When ruthenium (#194) (in uniaxial strain normal to (10-10), lateral lattice held) is calculated with r2SCAN (remark: past the first instability in r2SCAN), the separation of the neighboring ruthenium atoms pulled apart most under tensile loading to 15% strain is 3.014 Å, the separation of the neighboring ruthenium atoms pulled apart most under tensile loading to 18% strain is 3.076 Å, the separation of the neighboring ruthenium atoms pulled apart most under tensile loading to 19.4% strain is 3.107 Å, the separation of the neighboring ruthenium atoms pulled apart most under tensile loading to 21% strain is 3.140 Å and the separation of the neighboring ruthenium atoms pulled apart most under tensile loading to 24% strain is 3.203 Å.